formula, system, method, result
m-HfO₂, "Hᵢ–Y(Hf) center, charge +1, spin 1/2, about C1 symmetry, nucleus: Y with 7 O at 2.16 to 2.39 Å, part of the defect, 2.39 Å from the atom with the most spin", DFT-HSE06, integrated spin magnetization in the atom's Voronoi volume -0.004 electrons; s-projected spin magnetization within the atom's PAW sphere -0.001 electrons; N_p↑ − N_p↓ in the atom's PAW sphere -0.003 electrons; d-projected spin magnetization within the atom's PAW sphere -0.005 electrons
4H-SiC, "Ag(Si), 4H polytype, charge -2, spin 1/2, on the hexagonal site of Si, about C1 symmetry, nucleus: Si with 4 C at 1.84 to 1.90 Å, 1.84 Å from the atom with the most spin", r2SCAN on HSE06 geometries, integrated spin magnetization in the atom's Voronoi volume 0.013 electrons